DFT results

Task: estimate the revTPSS result for La2AgPb (Fm-3m) (remark: doubtful: the average over energy may be far from the value at the Fermi level itself, and can even change the other way).
Answer: electronic density of states near the Fermi level (within about 0.4 eV) 0.844 states/eV per atom

Q: What does DFT-PBEsol give for tetragonal Y-In-Al compound YInAl₂ (P4/mmm, no. 123)?
A: The electronic density of states near the Fermi level (within about 0.4 eV) is 0.364 states/eV per atom, the Hill shear modulus is 49.97 GPa, the polycrystalline Young's modulus (Hill) is 122.3 GPa, the single-crystal elastic constant C11 is 136.7 GPa, the single-crystal elastic constant C12 is 47.65 GPa and the single-crystal elastic constant C13 is 38.85 GPa.

Q: What does N12 give for PdRu (P-6m2) (3 + 3 superlattice)?
A: The electronic density of states near the Fermi level (within about 0.4 eV) is 1.130 states/eV per atom.

Q: What does DFT-PBEsol give for orthorhombic ordered Hf₂CrZn₀.₅Cd₀.₅ (Pmmm, no. 47) (1/1 superlattice)?
A: The electronic density of states near the Fermi level (within about 0.4 eV) is 1.012 states/eV per atom, the Hill shear modulus is 49.41 GPa, the polycrystalline Young's modulus (Hill) is 131.5 GPa, the Hill-averaged Poisson ratio is 0.331, the speed of sound (longitudinal, polycrystalline) is 4.075 km s⁻¹ and the aggregate shear-wave velocity V_S is 2.049 km s⁻¹.

Task: estimate the DFT-r2SCAN result for tetragonal Th₂CuAgP₂O₂ (P-4m2, no. 115).
Answer: electronic density of states near the Fermi level (within about 0.4 eV) 0.030 states/eV per atom

Q: What does r2SCAN+SOC give for tetragonal DyCuOSe (P4/nmm, no. 129)?
A: The electronic density of states near the Fermi level (within about 0.4 eV) is 0.580 states/eV per atom, the maximum local spin moment is 4.711 Bohr magnetons and the maximum absolute site-resolved orbital moment m_orb is 0.634 Bohr magnetons.

Q: What does DFT-r2SCAN give for Nb2Co3Si (P63/mmc)?
A: The electronic density of states near the Fermi level (within about 0.4 eV) is 1.050 states/eV per atom.

Q: What does WC give for MnMoIr6 (P-6m2) (1 + 1 superlattice)?
A: The electronic density of states near the Fermi level (within about 0.4 eV) is 0.813 states/eV per atom, the spin polarisation near the Fermi level is 37.45 % and the maximum local spin moment is 2.572 Bohr magnetons.

Task: estimate the DFT-PBEsol result for Co2Ir2Rh (P4/m) (1 + 1 superlattice).
Answer: electronic density of states near the Fermi level (within about 0.4 eV) 1.381 states/eV per atom, spin polarisation near the Fermi level -1.44 % and maximum local spin moment 1.077 Bohr magnetons

Task: estimate the r2SCAN-L result for InSn (P4/nmm) (2 + 2 superlattice).
Answer: electronic density of states near the Fermi level (within about 0.4 eV) 0.507 states/eV per atom

Q: What does AM05 give for hexagonal Zr₂Mn₂GaGeC₂ (P-6m2, no. 187) (1/1 superlattice)?
A: The electronic density of states near the Fermi level (within about 0.4 eV) is 0.562 states/eV per atom, the spin polarisation near the Fermi level is -10.13 % and the maximum local spin moment is 1.241 Bohr magnetons.

Task: estimate the r2SCAN+SOC result for Ta2WAl (P4/mmm).
Answer: electronic density of states near the Fermi level (within about 0.4 eV) 0.502 states/eV per atom

Task: estimate the r2SCAN-L result for VWBC (Pmm2) (2 + 2 superlattice).
Answer: electronic density of states near the Fermi level (within about 0.4 eV) 0.472 states/eV per atom

Task: estimate the DFT-r2SCAN result for monoclinic MnFeCo₂Si₂ (manganese iron cobalt silicide) (P2₁/c, no. 14) (2/2 superlattice).
Answer: electronic density of states near the Fermi level (within about 0.4 eV) 0.458 states/eV per atom, spin polarisation near the Fermi level -41.72 % and maximum local spin moment 3.361 Bohr magnetons

Task: estimate the optB88-vdW result for orthorhombic ZrNiGe (zirconium nickel germanide) (Pnma, no. 62).
Answer: electronic density of states near the Fermi level (within about 0.4 eV) 0.493 states/eV per atom

Task: estimate the DFT-r2SCAN result for tetragonal MgIr₂CoC (magnesium iridium cobalt carbide) (P4/mmm, no. 123).
Answer: electronic density of states near the Fermi level (within about 0.4 eV) 0.328 states/eV per atom and spin polarisation near the Fermi level -49.87 %

Q: What does MS1 give for tetragonal ordered NbCo₂Al₀.₅Ga₀.₅ (P4/mmm, no. 123) (1/1 superlattice)?
A: The electronic density of states near the Fermi level (within about 0.4 eV) is 0.265 states/eV per atom, the spin polarisation near the Fermi level is 74.38 % and the maximum local spin moment is 1.162 Bohr magnetons.

Q: What does DFT-PBEsol give for Au4In4SnBi (P3m1) (1 + 1 superlattice) (remark: doubtful: differences from other cells or methods may come from unequal k-meshes, smearings or other settings)?
A: The electronic density of states near the Fermi level (within about 0.4 eV) is 0.424 states/eV per atom.

Q: What does DFT-r2SCAN give for rhombohedral Sc-Au-Ag-Cd compound Sc₄AuAg₂Cd (R-3m, no. 166)?
A: The electronic density of states near the Fermi level (within about 0.4 eV) is 0.794 states/eV per atom.

Q: What does DFT (LDA) give for Ti2Pd3Pt3 (R-3m) (1 + 1 superlattice) (remark: doubtful: the average over energy may be far from the value at the Fermi level itself, and can even change the other way)?
A: The electronic density of states near the Fermi level (within about 0.4 eV) is 0.750 states/eV per atom.

Task: estimate the r2SCAN+D4 result for Zn4Ga2MgAl (C2/m) (2 + 2 superlattice).
Answer: electronic density of states near the Fermi level (within about 0.4 eV) 0.287 states/eV per atom

Q: What does LAK give for trigonal Hf-Ni-Cu-Ga compound Hf₂Ni₃CuGa₂ (P3m1, no. 156)?
A: The electronic density of states near the Fermi level (within about 0.4 eV) is 0.408 states/eV per atom.

Task: estimate the DFT-PBEsol result for tetragonal Nb-Co-In compound Nb₂Co₂In (P4/mbm, no. 127).
Answer: electronic density of states near the Fermi level (within about 0.4 eV) 0.702 states/eV per atom

Q: What does DFT-HSE06 give for trigonal Ni₄BC (P-3m1, no. 164) (2/2 superlattice)?
A: The electronic density of states near the Fermi level (within about 0.4 eV) is 0.296 states/eV per atom.